Rh2S3 (space group R-3c), (0001) surface, 10.6 Å film / DFT-PBE / mean distance to the nearest neighbour 2.297 Å / distance between the film's outermost nuclei 9.241 Å / shortest distance between two atoms 2.207 Å
BiSb3Te6 (space group No. 8), (010) slab, 8.5 Å film / DFT-PBEsol / mean distance to the nearest neighbour 2.837 Å / distance between the film's outermost nuclei 7.435 Å / shortest distance between two atoms 2.788 Å
CrMoN4W2 (space group No. 8), (010) slab, 7.1 Å film / DFT-PBEsol / mean distance to the nearest neighbour 2.036 Å / distance between the film's outermost nuclei 5.546 Å / shortest distance between two atoms 1.926 Å
CGe (space group No. 166), (11-20) slab, 9.8 Å film / DFT-PBE / mean distance to the nearest neighbour 1.740 Å / distance between the film's outermost nuclei 8.569 Å / shortest distance between two atoms 1.327 Å
ordered In0.5Ga0.5Se0.375S0.125Te0.5, 2D sheet / DFT-PBE / mean distance to the nearest neighbour 2.645 Å / height between the outermost atoms 5.220 Å / lattice constant a 8.164 Å / mean distance from Se to its 3 nearest neighbours 2.681 Å / mean distance from S to its 3 nearest neighbours 2.573 Å
orthorhombic GeNi, (100) slab, 5.4 Å film / DFT-PBE / mean distance to the nearest neighbour 2.356 Å / distance between the film's outermost nuclei 4.870 Å / shortest distance between two atoms 2.316 Å
Mo (space group No. 229), (001) slab, 9.4 Å film / DFT-r2SCAN / mean distance to the nearest neighbour 2.639 Å / distance between the film's outermost nuclei 7.560 Å / shortest distance between two atoms 2.614 Å
As (space group No. 64), 2D sheet, 3 layers / r²SCAN+D3(BJ) / mean distance to the nearest neighbour 2.470 Å / height between the outermost atoms 13.46 Å / mean spacing of the layers 5.539 Å
B1 AlN, (001) slab, 10.1 Å film / DFT-r2SCAN / mean distance to the nearest neighbour 2.006 Å / distance between the film's outermost nuclei 8.146 Å / shortest distance between two atoms 1.989 Å
Pt3Au2Cu (space group C2/m), (100) surface, 8.6 Å film / DFT-PBE / mean distance to the nearest neighbour 2.699 Å / distance between the film's outermost nuclei 7.274 Å / shortest distance between two atoms 2.669 Å
NaCl-type MgSe, (110) slab, 9.7 Å film / DFT-PBE / mean distance to the nearest neighbour 2.656 Å / distance between the film's outermost nuclei 7.917 Å / shortest distance between two atoms 2.583 Å
ordered Cd0.5Hg0.5S0.5Se0.5 (space group No. 156), (11-20) slab, 6.4 Å film / DFT-r2SCAN / mean distance to the nearest neighbour 2.511 Å / distance between the film's outermost nuclei 4.661 Å / shortest distance between two atoms 2.447 Å